Calculated properties

compound; space group; theory; undoped thermopower at 600 K with ∇T along a [uV/K]; undoped thermopower at 900 K with ∇T along a [uV/K]; Seebeck coefficient along c at zero doping and T = 600 K [uV/K]; Seebeck coefficient along c at zero doping and T = 900 K [uV/K]
HgZnSe2; I-42d; HSE06 + SOC; -597; -390; -577; -374